Simulation summary

We ran RPBE//r²SCAN+rVV10 on the removal of one surface atom as CuI2(g) on initially clean Cu(100) after adsorption of 11.8 I atoms per nm² (surface area of 1.01 nm² per cell) (remark: not checked against measurements; a rebuilt layer, which a real surface needn't reach; an upper bound) and found that its removal energy (at the easiest site found, with any ligands taken from the surface) is -0.04 eV.

When CN/TiN(100), N/Ti-terminated surface (in-plane cell area 1.07 nm²) is calculated with RPBE//rev-vdW-DF2 (remark: not checked against measurements), the mean formation energy per adsorbate (0.9 per nm², against CH4(g), NH3(g) and H2(g)) is 2.74 eV, the mean formation energy per adsorbate (1.9 per nm², against CH4(g), NH3(g) and H2(g)) is 2.84 eV, the mean formation energy per adsorbate (2.8 per nm², against CH4(g), NH3(g) and H2(g)) is 2.93 eV, the mean formation energy per adsorbate (3.7 per nm², against CH4(g), NH3(g) and H2(g)) is 3.04 eV, the mean formation energy per adsorbate (4.7 per nm², against CH4(g), NH3(g) and H2(g)) is 3.14 eV and the mean formation energy per adsorbate (5.6 per nm², against CH4(g), NH3(g) and H2(g)) is 3.23 eV.

When an O atom (bonded to 1 In and 3 Zn at 1.96 to 2.09 Å) in InGaZnO4 with an amorphous structure (non-defective cell, melt-quench realization 5) is calculated with r2SCAN (remark: such values missed their lab check; a learned potential made the glass), the quadrupole coupling C_Q of ¹⁷O is -2.42 MHz and the field-gradient asymmetry η is 0.60.

We ran binary-encounter-Bethe (BEB) theory on Hartree-Fock orbitals with an ωB97M-V threshold on gaseous Mo(iPr)F5 (name: pentafluoro(isopropyl)molybdenum) (remark: not checked against measurements; Hartree-Fock's electronic state may differ from DFT's) and found that its peak total electron-impact ionization cross section is 14.9 Å² and its electron energy at the peak of the ionization cross section is 104 eV.

We ran HSE06 on r²SCAN+rVV10 geometries on polar orthorhombic (Pca21) HfO2 with Ca on 3.12% of the cation sites and compensating vacancies on 1.56% of the O sites ((001) thin film, in-plane biaxial strain +1%, one Hf31CaO63 quasirandom supercell, homogeneous ferroelectric switching along the Pbcm path in which O²⁻ penetrates the cation planes) and found that its calculated band gap (at the transition state) is 4.8 eV.

When B in place of Al at the 180° domain wall on (10-10) in wurtzite AlN (the zigzag inversion boundary IDB*, at +2% biaxial strain across the polar axis, charge 0, one defect per 93 Å² of wall) is calculated with PBEsol on r²SCAN+rVV10 geometries (remark: not checked against measurements), the binding energy to the wall (positive if they attract) is 0.076 eV and the size of its energy difference between the two domains is 0.000 eV.

We ran LDA on rutile TiO2 with 1 Bi for Ti and 1 Ta for Ti in 8 formula units (lowest arrangement found, stress-free, space group Cm, the ideal rutile cell's axes a ≤ b, single domain at 0 K and fixed strain) (remark: the same calculation in r2SCAN+rVV10 missed its lab check; the cell is polar, so this may be a frozen ferroelectric's response; undoped rutile TiO2 comes out much too soft) and found that its lowest principal static permittivity is 54.8, its middle principal static permittivity is 71.7 and its highest principal static permittivity is 75.0.

When GaEt3 adsorbed on bare C54-TiSi2(001) (molecularly adsorbed at 0.64 per nm²) is calculated with r²SCAN+rVV10 (remark: not checked against measurements; the thin slab distorts; the surface is metastable, as it has a lower form; at best metastable, as a reacted form is lower in r2SCAN+rVV10), the adsorption energy (negative if bound) is -2.07 eV.